Computed values

Within HSE06, an interstitial hydrogen atom (H_i) in zinc-blende AsGa (charge state +1) (remark: from a small supercell, whose images affect the defect strongly) is found to have a shortest H–As interatomic distance of 1.53 angstrom, a shortest H–Ga interatomic distance of 1.87 angstrom, an interatomic distance r between H and its 2nd–4th closest Ga atoms of 3.15 angstrom and an interatomic distance r between H and its 2nd–4th closest As atoms of 3.23 angstrom.